{"formula": "perovskite YTiO3", "sg": "Pnma, no. 62", "case": "(010) surface plane", "xc": "PET-MAD, on structures that it relaxed and DFT didn't", "remark": "on (010), next to Ti and Y", "E_ads(dissociated CH4, adjacent fragments, MLIP//MLIP) [eV]": -1.13}
{"formula": "Ta2V3Si", "sg": "P6_3/mmc, no. 194", "case": "(11-20) surface plane", "xc": "PET-MAD, on structures that it relaxed and DFT didn't", "remark": "on (11−20), next to Ta and V", "E_ads(dissociated CH4, adjacent fragments, MLIP//MLIP) [eV]": -1.60}
{"formula": "Li2ZnNi3O8", "sg": "P2_13, no. 198", "case": "(100) surface plane", "xc": "PET-MAD, on structures that it relaxed and DFT didn't", "remark": "on (100), C next to Ni, H to O", "E_ads(dissociated CH4, adjacent fragments, MLIP//MLIP) [eV]": -1.19}
{"formula": "ScCu4In", "sg": "F-43m", "case": "(111) surface", "xc": "PET-MAD, on structures that it relaxed and DFT didn't", "remark": "on the Cu side of (111), next to Cu", "E_ads(dissociated CH4, adjacent fragments, MLIP//MLIP) [eV]": -0.31}
{"formula": "MgNi2O4", "sg": "Pmma, no. 51", "case": "(012) surface plane", "xc": "PET-MAD, on structures that it relaxed and DFT didn't", "remark": "on (012), C next to Ni, H to O", "E_ads(dissociated CH4, adjacent fragments, MLIP//MLIP) [eV]": -0.63}
{"formula": "LaNiGe2", "sg": "Cmcm", "case": "(131) surface", "xc": "PET-MAD, on structures that it relaxed and DFT didn't", "remark": "on (131), nearest to Ni", "E_ads(dissociated CH4, adjacent fragments, MLIP//MLIP) [eV]": 0.01}